Calculated properties

[transition-state theory on optB88-vdW//r²SCAN+rVV10] bare tungsten(110), reaction HfI4 → HfI4* (between the inhibitors) at a full inhibitor layer of (dimethylamino)trimethylsilane (bound by SiMe3(NMe2) → SiC5H14N* + ½ H2; 2.0 per nm²), 1.48 nm² slab cell, gas phase at 10 Pa (remark: not checked against measurements; from a constrained structure, not a true saddle; other bonds change too; the inhibitors move aside, over an unknown barrier; the top may be a constrained point on the way into the layer; with estimated vibrations): common logarithm of the rate coefficient for the reverse process (per second) at 250 °C = -4.7